Q: What does RPBE//rev-vdW-DF2 give for the reaction chd* → cyclo[CH2CHCHCHCHCH]* + H* on Rh(111) precovered with 1.9 (MeCp) per nm² (1.57 nm² cell, chd: 1,3-cyclohexadiene) (remark: the saddle is mainly another motion than the bond's breaking; the clean surface's cell may differ in width; the clean surface's value is doubtful)?
A: The coverage-induced shift of the transition-state energy from its clean-surface value, both relative to the gas phase is 0.73 eV.

Task: estimate the RPBE//rev-vdW-DF2 result for the loss of one F atom from adsorbed IrF6 to the Ir(111) surface, leaving IrF5* and F*, at a CO precoverage of 5.8 per nm² (periodic surface cell of 1.03 square nanometres) (remark: it binds differently on the clean surface).
Answer: coverage-induced shift of the transition-state energy from its clean-surface value, both relative to the gas phase 0.63 eV

Q: What does RPBE//rev-vdW-DF2 give for the reaction CH3OH* → CH3O* + H* on Mo(110) precovered with 4.5 N(CH3)2 per nm² (1.12 nm² cell) (remark: the layer rearranges into a higher form than its reference, and a lower one may exist; it binds differently on the clean surface)?
A: The coverage-induced shift of the transition-state energy from its clean-surface value, both relative to the gas phase is 0.92 eV.